Calculated properties

Calculations on the (110) surface of Sr2RuNbO6 in No. 87 with r2SCAN yield a surface energy per unit area of 1.3 J/m².
Calculations on the (311) surface of Cs5P2I2 in No. 64 with r2SCAN+rVV10 (remark: may be polar) yield a surface energy per unit area of 0.2 J/m².